Calculations on NaAlGe<sub>2</sub>P<sub>4</sub> (space group Pc) with HSE06 yield a computed band-gap energy of 1.74 eV.
Calculations on Mg<sub>3</sub>Rh<sub>4</sub>Tl<sub>2</sub>H (space group I4/mmm) with PBEsol yield an enthalpy of formation of -0.25 eV atom⁻¹.
Calculations on Cr<sub>3</sub>Ta<sub>9</sub>S<sub>16</sub> (space group P-3m1) with r2SCAN yield an incompressibility of 106 GPa.
Calculations on Sc4SeS3 (space group Cmmm) with r2SCAN yield an incompressibility of 100 GPa.
Calculations on MgBe<sub>3</sub>(CO<sub>3</sub>)<sub>4</sub>(10-2) (space group C2) with r2SCAN+rVV10 (remark: a learned potential puts a cut that couldn't be used 0.06 J/m² lower) yield a semilocal ionisation potential IP = E<sub>vac</sub> − E<sub>V</sub> of 8.95 eV and an electron affinity (semilocal DFT) of 2.33 eV.
With r2SCAN, we obtain for Ag<sub>2</sub>ZnSiTe<sub>4</sub>(100) (space group I-4) (remark: perhaps lowered by a distortion) a surface formation energy of 0.35 J/m².
Calculations on Hf<sub>8</sub>Cd<sub>2</sub>Al<sub>2</sub>N<sub>5</sub> (space group R3m) with r2SCAN yield an incompressibility of 163 GPa.
Calculations on LiGdHg7Cd7Te8Se8 (space group Pm) with r2SCAN+rVV10 yield a volume of 30.9 A^3/atom.